Computed values

| crystal | space group | theory | result |
|---|---|---|---|
| Ag₂FeGeSe₄ | Pmn2₁ | r²SCAN shifted to the HSE06 gap | static refractive index n(0) 2.88; optical permittivity ε_opt 8.28; refractive index at a wavelength of 589 nm 3.24; long-wavelength birefringence 0.113; birefringence Δn at 589 nm 0.419; energy at which direct absorption first reaches 1 per micrometre 1.41 eV |
| Mn₂(SO₃)(OH)₂ | Pnma | r²SCAN+U | energy separation to the next valence band of the same spin 0.00 eV |
| C₅H₅NIBr | P1̄ | r²SCAN+rVV10 | calculated bandgap 2.2 eV |
| CsNdTa2O7 | P4/mmm | r2SCAN meta-GGA | K/μ 1.74; longitudinal elastic wave velocity (vl) 4.56 km/s; transverse wave speed cT 2.60 km/s; vm 2.89 km/s; Debye temperature θD 345 K; κ_min 0.87 W/(m·K) |